Computed values

crystal  symmetry  functional  result
SrCa6Sn3N2  Cmmm  r²SCAN  ε2 at 3 eV excluding the intraband (Drude) term 11; ε2 at 5 eV excluding the intraband (Drude) term 5.5
Hf1 Ir3 Sc2  P4/mmm  r²SCAN  ε2 at 0.5 eV excluding the intraband (Drude) term 35; ε2 at 0.75 eV excluding the intraband (Drude) term 35; ε2 at 1 eV excluding the intraband (Drude) term 30; ε2 at 1.25 eV excluding the intraband (Drude) term 29; ε2 at 1.5 eV excluding the intraband (Drude) term 29; ε2 at 2 eV excluding the intraband (Drude) term 14